Relaxed structures from a DFT study of Mg on Ga's site at the threading edge (a-type) dislocation in GaN (P63mc)

They can include metastable forms and reference structures, such as a clean host or a free molecule. Learned potentials proposed many of the starting structures, and made any amorphous part.

The defect in the dipole's cell (Ga339MgN340, charge +1), relaxed in r2SCAN:
680
Lattice="27.1075 0 -0.0001 1.6682 27.6389 -0.0003 0 0 10.3674" pbc="T T T"
Ga 22.842 0.241 0
Ga 16.116 0.293 0.001
Ga 12.717 0.479 -0.001
Ga 5.941 0.688 -0.001
Ga 9.314 0.662 -0.001
Ga 7.633 3.446 0
Ga 11.911 8.759 -0.001
Ga 10.705 17.384 -0.001
Ga 16.017 25.344 -0.001
Ga 26.271 25.283 -0.001
Ga 21.163 19.179 0.106
N 18.019 8.423 1.946
N 21.158 8.377 1.946
N 24.302 8.428 1.945
N 14.919 8.562 1.946
N 27.413 8.572 1.945
N 3.329 8.798 1.937
N 11.901 8.778 1.94
N 6.139 9.197 1.893
N 9.089 9.177 1.896
N 19.624 11.168 1.937
N 22.695 11.166 1.937
N 16.581 11.302 1.939
N 25.743 11.301 1.938
N 1.63 11.535 1.939
N 13.592 11.528 1.94
N 4.564 11.831 1.926
N 10.662 11.819 1.927
N 7.617 11.946 1.923
N 21.158 13.908 1.926
N 18.143 14.025 1.931
N 24.177 14.014 1.93
N 15.175 14.284 1.939
N 27.148 14.278 1.937
N 3.02 14.525 1.935
N 12.201 14.523 1.936
N 6.071 14.663 1.934
N 9.157 14.663 1.935
N 19.677 16.705 1.915
N 22.641 16.688 1.913
N 16.758 17.033 1.937
N 25.561 17.015 1.935
N 1.45 17.244 1.938
N 13.765 17.254 1.939
N 4.51 17.386 1.939
N 7.613 17.436 1.94
N 10.712 17.392 1.94
N 21.166 19.468 1.899
N 18.451 19.777 1.93
N 23.865 19.756 1.927
N 26.87 19.948 1.935
N 15.443 19.973 1.937
N 2.871 20.086 1.942
N 12.344 20.106 1.944
N 6.028 20.166 1.945
N 9.195 20.173 1.946
N 19.481 0.175 1.965
N 22.841 0.209 1.967
N 16.119 0.263 1.969
N 26.237 0.347 1.962
N 2.538 0.519 1.963
N 12.719 0.451 1.967
N 9.314 0.643 1.97
N 5.941 0.669 1.969
N 17.837 2.92 1.961
N 21.154 2.892 1.96
N 14.493 3.037 1.964
N 24.488 2.951 1.96
N 0.754 3.086 1.961
N 11.092 3.235 1.969
N 4.171 3.272 1.968
N 7.633 3.444 1.982
N 19.526 5.625 1.955
N 22.789 5.632 1.955
N 16.259 5.698 1.958
N 26.074 5.717 1.957
N 2.293 5.878 1.963
N 12.954 5.85 1.965
N 9.551 6.123 1.977
N 5.709 6.152 1.976
N 17.571 22.536 1.97
N 24.717 22.5 1.968
N 14.19 22.744 1.958
N 28.115 22.696 1.956
N 4.327 22.831 1.954
N 7.613 22.891 1.954
N 10.891 22.862 1.955
N 19.439 25.114 1.979
N 22.845 25.09 1.978
N 26.278 25.25 1.963
N 16.012 25.315 1.965
N 2.574 25.425 1.959
N 12.624 25.507 1.963
N 5.943 25.562 1.96
N 9.281 25.595 1.962
N 21.139 22.305 2.094
Ga 19.49 2.02 2.591
Ga 16.147 2.107 2.592
Ga 22.828 2.052 2.591
Ga 26.198 2.181 2.591
Ga 12.76 2.293 2.594
Ga 2.494 2.354 2.594
Ga 5.925 2.524 2.598
Ga 9.335 2.499 2.598
Ga 21.158 4.729 2.59
Ga 17.878 4.758 2.59
Ga 24.447 4.786 2.59
Ga 0.662 4.915 2.591
Ga 14.576 4.873 2.592
Ga 4.055 5.103 2.597
Ga 11.203 5.069 2.599
Ga 7.643 5.301 2.637
Ga 16.425 7.532 2.592
Ga 19.575 7.46 2.591
Ga 22.744 7.466 2.59
Ga 25.903 7.549 2.591
Ga 1.906 7.695 2.591
Ga 13.325 7.672 2.593
Ga 4.914 7.9 2.59
Ga 10.315 7.879 2.592
Ga 21.159 10.206 2.59
Ga 18.066 10.255 2.591
Ga 24.256 10.258 2.591
Ga 15.017 10.401 2.592
Ga 27.312 10.409 2.591
Ga 3.198 10.639 2.589
Ga 12.027 10.624 2.59
Ga 6.115 10.989 2.592
Ga 9.111 10.975 2.593
Ga 19.621 12.986 2.588
Ga 22.695 12.984 2.588
Ga 16.587 13.134 2.589
Ga 25.736 13.131 2.588
Ga 1.607 13.38 2.587
Ga 13.613 13.376 2.588
Ga 4.579 13.647 2.591
Ga 10.644 13.638 2.591
Ga 7.614 13.751 2.592
Ga 21.155 15.706 2.584
Ga 18.126 15.841 2.585
Ga 24.192 15.827 2.584
Ga 15.188 16.132 2.587
Ga 27.134 16.123 2.586
Ga 3.019 16.356 2.589
Ga 12.2 16.356 2.59
Ga 6.073 16.487 2.59
Ga 9.152 16.486 2.591
Ga 19.711 18.502 2.574
Ga 22.607 18.482 2.572
Ga 16.868 18.881 2.586
Ga 25.446 18.859 2.584
Ga 1.36 19.081 2.586
Ga 13.851 19.094 2.588
Ga 4.47 19.219 2.587
Ga 10.751 19.225 2.588
Ga 7.613 19.267 2.588
Ga 19.272 21.531 2.579
Ga 23.008 21.502 2.58
Ga 15.816 21.791 2.578
Ga 26.48 21.76 2.576
Ga 2.704 21.914 2.583
Ga 12.507 21.937 2.585
Ga 5.984 21.999 2.585
Ga 9.243 22.007 2.586
Ga 21.139 24.168 2.601
Ga 24.597 24.337 2.581
Ga 17.684 24.376 2.582
Ga 28.018 24.526 2.585
Ga 14.278 24.581 2.586
Ga 4.285 24.666 2.587
Ga 7.617 24.729 2.588
Ga 10.933 24.701 2.588
Ga 22.83 26.946 2.59
Ga 19.458 26.971 2.59
Ga 26.232 27.087 2.59
Ga 16.055 27.158 2.591
Ga 2.534 27.259 2.59
Ga 5.932 27.404 2.59
Ga 9.291 27.441 2.591
Ga 12.653 27.352 2.591
Ga 7.608 8.443 2.718
N 17.878 4.779 4.549
N 21.159 4.75 4.547
N 24.448 4.81 4.547
N 0.662 4.944 4.55
N 16.428 7.532 4.537
N 19.576 7.465 4.538
N 22.744 7.473 4.537
N 25.901 7.553 4.536
N 1.898 7.69 4.531
N 13.332 7.665 4.534
N 4.896 7.884 4.522
N 10.33 7.862 4.525
N 7.606 8.159 4.514
N 18.059 10.246 4.532
N 21.159 10.202 4.532
N 24.262 10.251 4.531
N 15.006 10.383 4.533
N 27.323 10.393 4.531
N 3.212 10.619 4.529
N 12.012 10.601 4.531
N 6.131 10.944 4.51
N 9.094 10.928 4.512
N 19.614 12.975 4.525
N 22.701 12.974 4.524
N 16.57 13.114 4.527
N 25.753 13.111 4.526
N 1.626 13.356 4.53
N 13.594 13.351 4.531
N 4.596 13.62 4.524
N 10.627 13.61 4.525
N 7.613 13.726 4.521
N 21.154 15.691 4.511
N 18.11 15.819 4.516
N 24.208 15.806 4.514
N 15.178 16.107 4.53
N 27.144 16.099 4.528
N 3.03 16.335 4.53
N 12.188 16.334 4.531
N 6.077 16.47 4.529
N 9.147 16.469 4.53
N 22.63 18.442 4.477
N 19.686 18.464 4.48
N 25.447 18.835 4.522
N 16.867 18.856 4.525
N 1.362 19.064 4.534
N 13.85 19.075 4.535
N 4.471 19.21 4.536
N 10.75 19.214 4.537
N 7.613 19.26 4.537
N 26.49 21.761 4.549
N 2.704 21.923 4.546
N 12.506 21.942 4.547
N 5.984 22.008 4.545
N 9.244 22.014 4.545
N 19.489 2.049 4.555
N 16.142 2.139 4.556
N 22.832 2.083 4.554
N 26.203 2.217 4.552
N 12.752 2.329 4.56
N 2.499 2.393 4.557
N 9.329 2.529 4.569
N 5.929 2.554 4.568
N 14.576 4.897 4.552
N 4.057 5.138 4.561
N 11.198 5.102 4.563
N 7.637 5.322 4.596
N 19.202 21.517 4.578
N 23.082 21.485 4.576
N 15.805 21.79 4.551
N 21.135 24.218 4.597
N 17.672 24.41 4.556
N 24.605 24.372 4.554
N 14.272 24.607 4.553
N 28.023 24.557 4.55
N 4.288 24.692 4.55
N 7.618 24.749 4.55
N 10.931 24.721 4.551
N 19.452 27.007 4.561
N 22.833 26.98 4.561
N 26.238 27.125 4.554
N 16.045 27.194 4.558
N 2.54 27.297 4.553
N 5.936 27.435 4.556
N 12.645 27.383 4.558
N 9.29 27.468 4.558
Ga 19.48 0.197 5.185
Ga 22.839 0.236 5.183
Ga 16.119 0.288 5.184
Ga 26.236 0.38 5.182
Ga 12.718 0.479 5.183
Ga 2.539 0.55 5.182
Ga 5.941 0.688 5.183
Ga 9.314 0.662 5.183
Ga 17.839 2.937 5.182
Ga 21.155 2.91 5.181
Ga 24.486 2.973 5.18
Ga 0.751 3.113 5.181
Ga 14.495 3.058 5.182
Ga 4.17 3.3 5.181
Ga 11.092 3.26 5.182
Ga 7.633 3.446 5.184
Ga 19.529 5.631 5.179
Ga 22.787 5.64 5.179
Ga 16.266 5.702 5.179
Ga 26.066 5.726 5.177
Ga 2.283 5.883 5.175
Ga 12.964 5.852 5.176
Ga 9.55 6.128 5.174
Ga 5.712 6.16 5.173
Ga 18.022 8.414 5.181
Ga 21.158 8.372 5.18
Ga 24.3 8.421 5.18
Ga 14.926 8.546 5.182
Ga 27.406 8.559 5.181
Ga 3.317 8.781 5.181
Ga 11.911 8.759 5.183
Ga 9.059 9.132 5.171
Ga 6.166 9.152 5.169
Ga 19.62 11.153 5.182
Ga 22.698 11.153 5.181
Ga 16.573 11.283 5.182
Ga 25.751 11.283 5.181
Ga 1.637 11.516 5.179
Ga 13.584 11.507 5.18
Ga 4.579 11.81 5.179
Ga 10.646 11.797 5.179
Ga 7.616 11.931 5.18
Ga 21.157 13.889 5.181
Ga 18.128 14.002 5.181
Ga 24.192 13.993 5.181
Ga 15.159 14.262 5.179
Ga 27.164 14.258 5.178
Ga 3.036 14.508 5.181
Ga 12.185 14.504 5.181
Ga 6.077 14.654 5.181
Ga 9.15 14.652 5.182
Ga 19.662 16.668 5.181
Ga 22.656 16.653 5.18
Ga 16.744 17.016 5.178
Ga 25.574 16.999 5.177
Ga 1.459 17.229 5.181
Ga 13.755 17.238 5.182
Ga 4.515 17.38 5.182
Ga 7.613 17.433 5.182
Ga 10.706 17.384 5.183
Ga 23.861 19.743 5.171
Ga 18.454 19.765 5.175
Ga 26.865 19.945 5.179
Ga 15.447 19.968 5.181
Ga 2.868 20.09 5.18
Ga 12.346 20.107 5.182
Ga 6.027 20.172 5.181
Ga 9.196 20.178 5.181
Ga 24.719 22.537 5.181
Ga 17.564 22.572 5.183
Ga 28.111 22.724 5.178
Ga 14.193 22.767 5.179
Ga 4.325 22.853 5.179
Ga 7.614 22.908 5.18
Ga 10.893 22.88 5.18
Ga 19.434 25.146 5.194
Ga 22.846 25.12 5.194
Ga 16.013 25.345 5.184
Ga 26.274 25.284 5.183
Ga 2.572 25.458 5.181
Ga 12.624 25.531 5.182
Ga 5.944 25.586 5.181
Ga 9.281 25.615 5.182
Ga 21.165 19.209 5.305
Ga 21.119 22.356 5.25
N 22.842 0.211 7.148
N 16.116 0.265 7.15
N 26.238 0.348 7.145
N 2.539 0.519 7.147
N 12.717 0.452 7.15
N 17.837 2.92 7.145
N 21.154 2.892 7.144
N 14.492 3.038 7.147
N 24.488 2.952 7.143
N 0.754 3.086 7.145
N 19.526 5.625 7.139
N 22.789 5.632 7.138
N 16.259 5.698 7.142
N 26.074 5.718 7.14
N 2.293 5.878 7.146
N 12.954 5.851 7.148
N 18.02 8.423 7.13
N 21.158 8.377 7.129
N 24.302 8.428 7.129
N 14.919 8.562 7.13
N 27.413 8.572 7.128
N 3.329 8.798 7.12
N 11.901 8.778 7.123
N 6.139 9.196 7.077
N 9.089 9.177 7.08
N 19.624 11.168 7.121
N 22.695 11.167 7.121
N 16.581 11.302 7.123
N 25.743 11.301 7.122
N 1.63 11.534 7.122
N 13.591 11.528 7.123
N 4.564 11.831 7.109
N 10.662 11.819 7.111
N 7.617 11.946 7.107
N 21.158 13.91 7.111
N 18.143 14.025 7.115
N 24.178 14.014 7.113
N 15.174 14.283 7.122
N 27.149 14.277 7.12
N 3.02 14.525 7.118
N 12.2 14.523 7.12
N 6.071 14.663 7.118
N 9.157 14.662 7.118
N 19.676 16.706 7.098
N 22.643 16.69 7.096
N 16.754 17.031 7.119
N 25.565 17.012 7.117
N 1.452 17.243 7.122
N 13.763 17.254 7.123
N 4.511 17.386 7.123
N 7.613 17.436 7.124
N 10.711 17.391 7.124
N 21.166 19.47 7.101
N 23.887 19.741 7.099
N 18.43 19.765 7.103
N 26.88 19.948 7.119
N 15.433 19.973 7.122
N 2.875 20.087 7.125
N 12.34 20.107 7.127
N 6.029 20.166 7.128
N 9.194 20.174 7.129
N 17.544 22.545 7.144
N 24.743 22.509 7.142
N 14.182 22.747 7.139
N 28.122 22.698 7.136
N 4.329 22.832 7.137
N 7.613 22.892 7.137
N 10.888 22.863 7.138
N 16.007 25.318 7.149
N 26.282 25.252 7.147
N 2.575 25.426 7.142
N 12.622 25.508 7.146
N 5.943 25.563 7.144
N 9.28 25.596 7.145
N 19.481 0.173 7.152
N 9.314 0.644 7.154
N 5.941 0.669 7.153
N 11.091 3.236 7.153
N 4.171 3.272 7.151
N 7.633 3.444 7.166
N 9.551 6.123 7.161
N 5.709 6.152 7.159
N 21.128 22.326 7.216
N 19.423 25.122 7.156
N 22.859 25.095 7.156
Ga 19.49 2.021 7.776
Ga 16.146 2.109 7.776
Ga 22.829 2.053 7.775
Ga 26.199 2.182 7.775
Ga 12.76 2.294 7.778
Ga 2.494 2.355 7.778
Ga 5.925 2.524 7.782
Ga 9.335 2.5 7.782
Ga 21.158 4.729 7.774
Ga 17.878 4.758 7.774
Ga 24.447 4.787 7.774
Ga 0.663 4.916 7.775
Ga 14.576 4.873 7.776
Ga 4.055 5.103 7.781
Ga 11.203 5.069 7.782
Ga 7.642 5.301 7.82
Ga 16.426 7.532 7.775
Ga 19.575 7.46 7.774
Ga 22.744 7.467 7.774
Ga 25.903 7.55 7.774
Ga 1.906 7.695 7.775
Ga 13.325 7.672 7.776
Ga 4.914 7.9 7.774
Ga 10.315 7.879 7.776
Ga 21.159 10.206 7.774
Ga 18.066 10.255 7.775
Ga 24.256 10.259 7.774
Ga 15.017 10.401 7.775
Ga 27.312 10.409 7.774
Ga 3.199 10.639 7.773
Ga 12.027 10.623 7.774
Ga 6.115 10.989 7.776
Ga 9.111 10.975 7.777
Ga 19.621 12.987 7.772
Ga 22.695 12.985 7.771
Ga 16.587 13.134 7.772
Ga 25.736 13.13 7.772
Ga 1.608 13.379 7.771
Ga 13.612 13.376 7.772
Ga 4.58 13.647 7.775
Ga 10.644 13.638 7.775
Ga 7.614 13.751 7.776
Ga 21.155 15.71 7.767
Ga 18.125 15.842 7.767
Ga 24.193 15.828 7.767
Ga 15.186 16.129 7.77
Ga 27.137 16.121 7.769
Ga 3.021 16.356 7.773
Ga 12.198 16.356 7.773
Ga 6.073 16.486 7.774
Ga 9.151 16.486 7.774
Ga 19.707 18.509 7.754
Ga 22.61 18.488 7.753
Ga 16.855 18.877 7.771
Ga 25.46 18.853 7.769
Ga 1.367 19.08 7.771
Ga 13.844 19.093 7.772
Ga 4.472 19.219 7.771
Ga 10.749 19.225 7.772
Ga 7.613 19.267 7.772
Ga 19.17 21.509 7.782
Ga 23.118 21.475 7.779
Ga 15.796 21.79 7.767
Ga 26.5 21.758 7.765
Ga 2.709 21.915 7.767
Ga 12.502 21.938 7.768
Ga 5.985 21.999 7.769
Ga 9.242 22.008 7.77
Ga 21.136 24.215 7.8
Ga 24.605 24.342 7.776
Ga 17.675 24.382 7.777
Ga 28.022 24.528 7.771
Ga 14.274 24.583 7.772
Ga 4.286 24.667 7.771
Ga 7.617 24.729 7.771
Ga 10.932 24.702 7.772
Ga 19.452 26.977 7.781
Ga 22.835 26.951 7.78
Ga 26.234 27.089 7.774
Ga 16.052 27.16 7.775
Ga 2.535 27.26 7.774
Ga 5.932 27.405 7.774
Ga 9.29 27.442 7.775
Ga 12.652 27.353 7.775
Ga 7.608 8.442 7.902
N 16.138 2.144 9.74
N 19.489 2.054 9.739
N 22.836 2.089 9.737
N 26.204 2.218 9.736
N 12.751 2.33 9.743
N 2.5 2.394 9.741
N 17.877 4.78 9.733
N 21.159 4.752 9.731
N 24.449 4.812 9.731
N 0.662 4.944 9.734
N 14.575 4.899 9.736
N 4.057 5.138 9.745
N 11.198 5.103 9.747
N 16.427 7.533 9.721
N 19.576 7.466 9.722
N 22.744 7.473 9.721
N 25.901 7.553 9.719
N 1.899 7.69 9.715
N 13.331 7.665 9.717
N 4.897 7.884 9.706
N 10.33 7.862 9.708
N 7.606 8.159 9.697
N 18.058 10.245 9.716
N 21.159 10.201 9.715
N 24.262 10.251 9.715
N 15.005 10.382 9.716
N 27.324 10.393 9.715
N 3.213 10.618 9.713
N 12.012 10.601 9.715
N 6.131 10.944 9.693
N 9.094 10.928 9.695
N 19.613 12.973 9.708
N 22.702 12.972 9.708
N 16.568 13.111 9.711
N 25.754 13.109 9.71
N 13.592 13.349 9.715
N 1.627 13.354 9.713
N 4.596 13.62 9.707
N 10.626 13.609 9.709
N 7.613 13.726 9.705
N 21.154 15.689 9.695
N 18.105 15.814 9.699
N 24.212 15.801 9.698
N 15.172 16.101 9.714
N 27.149 16.094 9.712
N 3.032 16.334 9.714
N 12.186 16.332 9.715
N 6.078 16.469 9.713
N 9.147 16.468 9.714
N 22.643 18.434 9.661
N 19.672 18.455 9.664
N 16.85 18.841 9.711
N 25.463 18.821 9.708
N 1.369 19.063 9.718
N 13.842 19.073 9.719
N 4.473 19.209 9.72
N 10.748 19.214 9.721
N 7.613 19.26 9.721
N 23.186 21.448 9.732
N 19.096 21.478 9.735
N 15.782 21.791 9.737
N 26.512 21.762 9.734
N 2.711 21.923 9.73
N 12.5 21.942 9.731
N 5.986 22.008 9.729
N 9.242 22.015 9.729
N 21.136 24.311 9.738
N 17.673 24.411 9.746
N 24.605 24.373 9.744
N 14.269 24.608 9.738
N 28.025 24.558 9.735
N 4.289 24.692 9.734
N 7.618 24.75 9.734
N 10.93 24.722 9.735
N 19.44 27.026 9.748
N 22.845 27 9.747
N 26.24 27.127 9.738
N 16.043 27.196 9.742
N 2.541 27.298 9.737
N 5.936 27.436 9.74
N 12.644 27.384 9.742
N 9.289 27.469 9.742
N 9.328 2.53 9.752
N 5.929 2.554 9.752
N 7.637 5.322 9.78
Ga 19.48 0.199 10.364
Ga 26.237 0.38 10.366
Ga 2.539 0.551 10.366
Ga 17.837 2.938 10.365
Ga 21.156 2.911 10.364
Ga 24.488 2.976 10.364
Ga 0.751 3.113 10.364
Ga 14.494 3.06 10.365
Ga 4.17 3.3 10.365
Ga 11.092 3.26 10.366
Ga 19.529 5.631 10.363
Ga 22.788 5.64 10.362
Ga 16.266 5.703 10.362
Ga 26.067 5.726 10.361
Ga 2.284 5.883 10.358
Ga 12.963 5.853 10.36
Ga 9.549 6.128 10.358
Ga 5.712 6.16 10.357
Ga 18.021 8.414 10.365
Ga 21.158 8.371 10.364
Ga 24.3 8.421 10.364
Ga 14.925 8.546 10.366
Ga 27.407 8.559 10.365
Ga 3.318 8.781 10.365
Ga 9.059 9.132 10.355
Ga 6.166 9.152 10.353
Ga 19.62 11.153 10.365
Ga 22.698 11.152 10.365
Ga 16.572 11.282 10.365
Ga 25.752 11.282 10.365
Ga 1.638 11.515 10.363
Ga 13.583 11.506 10.364
Ga 4.58 11.81 10.362
Ga 10.645 11.797 10.363
Ga 7.616 11.931 10.363
Ga 21.157 13.887 10.364
Ga 18.126 13.999 10.365
Ga 24.193 13.99 10.364
Ga 15.157 14.259 10.363
Ga 27.166 14.255 10.362
Ga 3.036 14.507 10.364
Ga 12.184 14.504 10.365
Ga 6.077 14.654 10.365
Ga 9.15 14.652 10.366
Ga 22.659 16.647 10.362
Ga 19.657 16.661 10.362
Ga 16.738 17.009 10.363
Ga 25.579 16.993 10.361
Ga 1.461 17.228 10.364
Ga 13.753 17.237 10.365
Ga 4.516 17.38 10.366
Ga 7.613 17.433 10.366
Ga 23.881 19.738 10.353
Ga 18.433 19.761 10.355
Ga 26.872 19.945 10.361
Ga 15.44 19.968 10.362
Ga 2.872 20.09 10.364
Ga 12.343 20.107 10.365
Ga 6.028 20.172 10.365
Ga 9.195 20.178 10.365
Mg 21.136 22.315 10.353
Ga 24.727 22.527 10.365
Ga 17.559 22.56 10.365
Ga 28.118 22.724 10.363
Ga 14.186 22.767 10.364
Ga 4.328 22.854 10.363
Ga 7.614 22.909 10.364
Ga 10.89 22.88 10.364
Ga 19.462 25.15 10.366
Ga 22.819 25.127 10.366
Ga 2.573 25.459 10.365
Ga 12.624 25.531 10.365
Ga 5.944 25.587 10.365
Ga 9.281 25.616 10.365
